DFT results

Calculations on the (100) surface of PdAs2 (Pa-3) with r2SCAN yield a r²SCAN adsorption energy E_ads of molecularly adsorbed O2 of -0.36 eV.